Simulation summary

According to HSE06-D3(BJ)//r2SCAN+rVV10, a neutral N atom on C's site in clean C(001)-2×1 (diamond) (1.01 nm² surface cell) (remark: r2SCAN+rVV10 missed its lab check; a carrier lies partly on the slab's underside; a structure isn't fully relaxed; includes a rearrangement of the surface; its electronic state is in doubt; the reference's carrier lies at the surface, so it depends on that one's depth) has a ΔE$_{seg}$ (L9 → L3, sub-dimer-row site), <0 favourable of -2.34 eV.